First-principles data

TaCdPbSb in No. 129 by PBEsol → logarithmically averaged phonon energy ħω_log 8.2 meV, London magnetic penetration depth of the defect-free crystal 53 nm, ξ$_{clean}$ 351 nm, superconducting gap anisotropy on the Fermi surface 98 %, λ⟨ω²⟩ 74 meV²